With r2SCAN, we obtain for Sn segregated at the Σ7 (321)[-111] symmetric tilt grain boundary in fcc Ir (most open Ir substitutional site, solute coverage 1/0.83 nm⁻²) (remark: this method missed its lab check) an energy of the segregated solute minus that of the solute on a substitutional site in bulk Ir of -0.79 eV.